| Compound | Method | Remark | Breaking F-Si bond distance at the TS [Å] | Modulus of the imaginary harmonic frequency of the transition structure on a rigid slab [cm^-1] | Q_ads^TS (Bader, net) [e] | ZPE(TS) − ZPE(reactant state) [eV] |
|---|---|---|---|---|---|---|
| loss of one F atom from adsorbed SiF₃I to the surface, forming SiF₂I* and F*, on Si-terminated TaSi₂(101̄2) | rev-vdW-DF2 | a lower path, on which other bonds change too, may exist | 1.67 | 121 | -0.30 | -0.03 |
| SiHF* decomposition to SiH* + F* on the Si termination of C49-TiSi₂(021) in the a < c < b cell setting | rev-vdW-DF2 | - | 2.02 | 194 | -0.59 | -0.04 |
| fragmentation of surface-bound SiF into adsorbed F and Si atoms on the Ni-terminated (100) facet of δ-Ni₂Si (Miller indices for b < a < c) | rev-vdW-DF2 | - | 2.04 | 185 | -0.15 | -0.03 |
| the reaction SiClF* → SiCl* + F* on Ni/Si-terminated NiSi(111) | rev-vdW-DF2 | the surface itself rearranges | 1.74 | 52 | -0.29 | -0.02 |